Computed values

When YNbN2O in Pmc21 is calculated with rMGGAC, the hole effective mass (harmonic mean over directions) is 0.949 m₀.
When K2PbSnAs2 in P3m1 is calculated with TM, the hole effective mass (harmonic mean over directions) is 0.363 m₀.
We ran rVV10 on ordered W0.8Mo0.2S1.4Se0.6 in Cm and found that its hole effective mass (harmonic mean over directions) is 0.769 m₀.
When MgZnCd4S2Se4 in Cm is calculated with DFT-r2SCAN, the hole effective mass (harmonic mean over directions) is 0.391 m₀ and the mixing energy relative to MgZn5S2Se4 and MgCd5S2Se4 in the Cm structure is 4.061 meV atom⁻¹.
When MgZn3Ge2O8 in R-3m is calculated with vdW-DF-C09, the hole effective mass (harmonic mean over directions) is 1.201 m₀ and the mixing energy relative to Mg2GeO4 and Zn2GeO4 in the Fd-3m structure is -3.943 meV atom⁻¹.
We ran HISS on LaAg3Sb2 in P-3m1 (remark: doubtful: the gap is so narrow that the bands may be inverted) and found that its hole effective mass (harmonic mean over directions) is 0.169 m₀.
When a 2D sheet of LaAt3 in Cmcm (1 layer) is calculated with rVV10, the hole effective mass (harmonic mean over directions) is 0.388 m₀.
When Ge2Bi3SbTe8 in Pm is calculated with rev-vdW-DF2, the hole effective mass (harmonic mean over directions) is 0.084 m₀ and the mixing energy relative to GeBi2Te4 and GeSb2Te4 in the R-3m structure is 0.524 meV atom⁻¹.